First-principles data

According to G0W0+BSE, ZrAs2O6F2 (P-3m1) (at 8 GPa) has a binding energy of the lowest direct exciton of 0.805 eV and a refractive index at 589 nm with excitons of 1.839.